With PET-OMAD-S+D3(BJ) (machine-learned potential), we obtain for wurtzite InN a lowest optical phonon frequency at Γ (imaginary shown as negative) of 77.85 cm-1.